First-principles data

bare GaN(10-10), ordered monolayer of the carboxylic acid C12H24O3 (R-COOH → RCOO* + H*, R = 11-hydroxyundecyl, H* on a surface anion), 4.06 molecules per nm², 2 per cell by BEEF-vdW on rev-vdW-DF2 geometries (remark: not checked against measurements) → ΔE_rxn per molecule (vs uncoated surface + gas, negative if favourable) -3.56 eV
pristine (110) facet of Ta, ordered monolayer of the phosphonic acid C6H7O3P (R-PO(OH)2 → RPO3H* + ½ H2, R = phenyl), areal density 3.72 nm⁻², 2-molecule supercell by rev-vdW-DF2 (remark: not checked against measurements; a ring has leant over, and binds through its carbons) → ΔE_rxn per molecule (vs uncoated surface + gas, negative if favourable) -4.05 eV, monolayer formation energy per unit area from the uncoated surface and the gas (negative if favourable) -15.1 eV/nm²
pristine AlN(10-10), ordered monolayer of the thiol C11H24S (R-SH → RS* + H*, R = undecyl, H* on a surface anion), areal density 4.32 nm⁻², 2-molecule supercell by BEEF-vdW on rev-vdW-DF2 geometries (remark: not checked against measurements) → ΔE_rxn per molecule (vs uncoated surface + gas, negative if favourable) -3.36 eV
bare TiO2(110) in the rutile structure, ordered monolayer of the thiol C11H24OS (R-SH → RS* + H*, R = 11-hydroxyundecyl, H* on a surface anion), areal density 3.49 nm⁻², 2-molecule supercell by rev-vdW-DF2 (remark: not checked against measurements; sensitive to the slab's thickness; protons moved, so the layer isn't quite the equation's product) → ΔE_rxn per molecule (vs uncoated surface + gas, negative if favourable) -1.78 eV, monolayer formation energy per unit area from the uncoated surface and the gas (negative if favourable) -6.2 eV/nm²